{"formula": "3C-SiC", "sg": "F-43m", "case": "vacancy of C next to interstitial H, 3C polytype, charge 0, spin 1/2, about C2v symmetry, nucleus: H with 2 Si at 1.63 to 1.66 Å, part of the defect, 1.63 Å from the atom with the most spin", "xc": "r2SCAN on HSE06 geometries", "A_iso(¹H) [MHz]": -75.2, "axial component b of the ¹H hyperfine tensor (with A∥ = a + 2b) [MHz]": 23.2, "site spin magnetisation (Voronoi-cell integration) [electrons]": 0.151}
{"formula": "alpha-Al₂O₃", "sg": "R3̄c", "case": "H–H defect pair (Hᵢ–Hᵢ), charge -1, spin 1/2, about C1 symmetry, nucleus: H with 2 Al at 1.65 Å, part of the defect, 5.11 Å from the atom with the most spin", "xc": "HSE06 hybrid DFT", "remark": "this charge is never the stable one", "A_iso(¹H) [MHz]": 0.12, "axial component b of the ¹H hyperfine tensor (with A∥ = a + 2b) [MHz]": 0.57, "site spin magnetisation (Voronoi-cell integration) [electrons]": 0.000}
{"formula": "Si", "case": "H–Fe defect pair (Hᵢ–Feᵢ), charge 0, spin 3/2, about Cs symmetry, nucleus: H with 1 Si at 1.58 Å, part of the defect, 3.47 Å from the atom with the most spin", "xc": "r2SCAN on HSE06 geometries", "A_iso(¹H) [MHz]": 11.2, "axial component b of the ¹H hyperfine tensor (with A∥ = a + 2b) [MHz]": 1.53, "site spin magnetisation (Voronoi-cell integration) [electrons]": 0.023}
{"formula": "quartz (SiO₂)", "sg": "P3₂21", "case": "H–P defect pair (Hᵢ–P_Si), charge +1, spin 1/2, about C1 symmetry, nucleus: H with 1 O at 0.96 Å, part of the defect, 3.22 Å from the atom with the most spin", "xc": "r2SCAN on HSE06 geometries", "remark": "this charge is never the stable one", "A_iso(¹H) [MHz]": 0.01, "axial component b of the ¹H hyperfine tensor (with A∥ = a + 2b) [MHz]": 1.31, "site spin magnetisation (Voronoi-cell integration) [electrons]": 0.001}
{"formula": "Si₂N₂O", "sg": "Cmc2₁", "case": "H–P defect pair (Hᵢ–P_Si), charge -1, spin 1/2, about C1 symmetry, nucleus: H with 1 N at 1.03 Å, part of the defect, 2.75 Å from the atom with the most spin", "xc": "r2SCAN on HSE06 geometries", "remark": "this charge is never the stable one", "A_iso(¹H) [MHz]": -0.04, "axial component b of the ¹H hyperfine tensor (with A∥ = a + 2b) [MHz]": 2.41, "site spin magnetisation (Voronoi-cell integration) [electrons]": 0.002}
{"formula": "monoclinic ZrO₂", "case": "H–H defect pair (Hᵢ–Hᵢ), charge +1, spin 1/2, about C1 symmetry, nucleus: H with 1 O at 0.98 Å and 1 Zr at 2.39 Å, part of the defect, 3.12 Å from the atom with the most spin", "xc": "DD-PBE0 on HSE06 geometries", "remark": "this charge is never the stable one", "A_iso(¹H) [MHz]": 0.47, "axial component b of the ¹H hyperfine tensor (with A∥ = a + 2b) [MHz]": 1.31, "site spin magnetisation (Voronoi-cell integration) [electrons]": 0.004}